DFT results

At the r²SCAN on r²SCAN+rVV10 geometries level, a surface Hf atom (bonded to 6 O; 0.8 Å below the adsorbate-free surface's top heavy atom) beside intact adsorbed SiMe3(NHSiMe3) on clean (001) face of HfO₂ in the monoclinic phase (adsorbed at an areal density of 0.95/nm²) (remark: the surface is metastable, as it has a lower form; at best metastable, as a reacted form is lower; a bond of the surface opens) shows a ground-state Bader charge of Hf of 2.64 e and a Bader atomic charge q(Hf) in the core-hole final state, hole charge counted of 2.77 e.